Computed values

- adsorbed SiH2Cl2 on clean MgO(100), coverage 0.71 × 10¹⁴ cm⁻², molecular state: r²SCAN+rVV10 (remark: a bond of the surface opens) shortest Cl-Mg bond length between adsorbate and surface 2.49 Å, shortest Si-O bond length between adsorbate and surface 1.68 Å, largest adsorption-induced change in Si-Cl bond length 0.269 Å, largest adsorption-induced change in Si-H bond length 0.005 Å